Computed values

| Crystal | Space group | System | Theory | Remark | Isotropic ²⁷Al hyperfine coupling a [MHz] | Axial ²⁷Al hyperfine coupling b (A∥ = a + 2b) [MHz] |
|---|---|---|---|---|---|---|
| alpha-alumina | R3̄c | Y on the Al site, charge +1, spin 1/2, about C1 symmetry, nucleus: Al with 5 O at 1.79 to 2.00 Å, 2.34 Å from the atom with the most spin | DD-PBE0 on HSE06 geometries | the isotropic part lacks core polarization | -18.0 | 0.37 |